Q: What does r²SCAN give for IrCo₈ in I4/mmm (at a pressure of 16 GPa)?
A: The near-Fermi-level density of states (DOS, window half-width ≈ 0.2 eV) is 0.795 states/eV per atom, the spin polarization near the Fermi level is -69.35 % and the maximum atom-resolved spin moment is 1.950 μ_B.

Task: estimate the WC result for FeIr₄In₃ in P4/mmm.
Answer: near-Fermi-level density of states (DOS, window half-width ≈ 0.2 eV) 0.450 states/eV per atom, spin polarization near the Fermi level -23.83 % and maximum atom-resolved spin moment 3.196 μ_B

Task: estimate the HSE06 result for BaGdGe₂ in Cmcm.
Answer: near-Fermi-level density of states (DOS, window half-width ≈ 0.2 eV) 0.359 states/eV per atom, spin polarization near the Fermi level 30.98 % and maximum atom-resolved spin moment 7.204 μ_B

Q: What does LAK give for PdAuAl2 in P-3m1 (on the lattice of PdAuIn2) (remark: doubtful: this method may have relaxed the cell to another structure than the given one)?
A: The near-Fermi-level density of states (DOS, window half-width ≈ 0.2 eV) is 0.295 states/eV per atom and the Fermi-surface average of v_F is 9.187 10⁵ m/s.

Task: estimate the PBEsol result for ordered Cd₀.₅Zn₀.₅S in P4/mmm (lattice fixed to that of CdZnSe₂).
Answer: near-Fermi-level density of states (DOS, window half-width ≈ 0.2 eV) 0.271 states/eV per atom, Fermi-surface average of v_F 2.929 10⁵ m/s, arithmetic mean of the Voigt and Reuss shear moduli 22.98 GPa, VRH-averaged elastic modulus E 58.97 GPa, elastic stiffness c11 85.29 GPa and elastic stiffness c12 12.92 GPa

Task: estimate the r²SCAN result for Co₂PdSi₂ in P4/mbm (+2.4% (100) biaxial strain, out-of-plane dimension fixed).
Answer: near-Fermi-level density of states (DOS, window half-width ≈ 0.2 eV) 0.543 states/eV per atom, E_strain 20.12 meV/atom and half-trace of the in-plane stress tensor (compression negative) 11.03 GPa

Task: estimate the PBEsol result for FeCuGa2 in P4/mmm (+2.4% uniaxial strain along [001]).
Answer: near-Fermi-level density of states (DOS, window half-width ≈ 0.2 eV) 0.578 states/eV per atom, Fermi-surface average of v_F 3.944 10⁵ m/s, spin polarization near the Fermi level -41.16 %, maximum atom-resolved spin moment 1.634 μ_B, E_MAE (easy axis > 0) 0.052 meV/atom and E_MCA/V (easy axis positive) 0.660 MJ/m³

Task: estimate the vdW-DF2 result for zinc-blende NbN (at a pressure of 1.5 GPa).
Answer: near-Fermi-level density of states (DOS, window half-width ≈ 0.2 eV) 0.784 states/eV per atom, Fermi-surface average of v_F 3.452 10⁵ m/s and H − H(P63/mmc) 118.6 meV/atom